DFT results

formula	system	functional	remark	Sb 3d5/2 binding energy (referenced to the vacuum level of the adsorbate-free surface, calibrated to one measured line) [eV]
hydroxylated α-cristobalite SiO₂(101) (single silanols, 4.9 OH/nm²)	Sb atom (in C4H10O2Sb; bonded to 2 O, and to O of the surface) of the adsorbed product of the step O-H* + Sb(OEt)3 → O-Sb(OEt)2* + EtOH, adsorption density 0.61 nm⁻²	PBEsol ΔSCF on r2SCAN+rVV10 geometries	its lab check passed, but had no case like this; its calibration, in a metal, may not carry over; the product may have lower forms; less sure, as electrons probably drifted into a level that the hole pulls down	536.04